With HSE, we obtain for trigonal VHf3S4Te4 (space group P3m1) a density of states within about 0.4 eV of the Fermi level of 0.173 states/eV per atom, a spin polarisation near the Fermi level of 19.24 % and a largest spin moment on one atom of 1.948 μB.

Calculations on SrPd2GaP (space group I4mm) with MS0 yield a density of states within about 0.2 eV of the Fermi level of 0.543 states/eV per atom.

Calculations on rhombohedral Ga3Sn2 (space group R-3m) with MACE-MPA-0 (machine-learned potential) yield a volume of 23.3 Å³ per atom.

Calculations on monoclinic Mg5SnSTeSe4 (space group Cm) with HSE yield a computed band gap of 1.40 eV.

Calculations on cubic MnIn12 (space group Im-3) (pressurized to 2 GPa) with LDA (VWN) yield a density of states within about 0.4 eV of the Fermi level of 0.525 states/eV per atom, a spin polarisation near the Fermi level of -19.38 % and a largest spin moment on one atom of 3.536 μB.

With AM05, we obtain for monoclinic Mg2ScWO6 (space group C2/m) (remark: doubtful: it includes the strain energy of another functional's geometry) an energy of formation of -2.62 eV per atom.

Calculations on orthorhombic Co6Fe3Al2In (space group Immm) (-2.25% axial strain in the [100] direction) with GGA-PBEsol yield a net moment of 1.25 μB per atom.

Calculations on tetragonal V4Mo3Mn (space group P4/mmm) with SevenNet-0 (machine-learned potential) yield an elastic constant C11 of 315.7 GPa, an elastic constant C12 of 195.5 GPa, an elastic constant C13 of 197.4 GPa, an elastic constant C33 of 285.6 GPa and an elastic constant C44 of -3.76 GPa.

Calculations on orthorhombic Pt3Ni3Cd2 (space group Pmmm) with GGA-PBEsol yield a bulk modulus of 195 GPa.

Calculations on orthorhombic PbSnMgTe3 (space group Imm2) ((100) in-plane biaxial strain of +3%) with HSE yield a lattice constant a of 4.342 Å, a lattice constant b of 6.533 Å, a lattice constant c of 13.70 Å, a density of 6.265 g/cm³, a mean distance to the nearest neighbour of 3.050 Å and a shortest distance from Sn to its first shell of neighbours of 3.066 Å.

Calculations on V2Cr3 (space group I4/mmm) (-1% biaxial strain in the (001) plane) with r²SCAN yield a strain normal to the (001) plane of 0.662 %.

With evGW@r2SCAN, we obtain for tetragonal Rb5AgO2Te (space group P4/mmm) a computed smallest direct gap of 3.307 eV.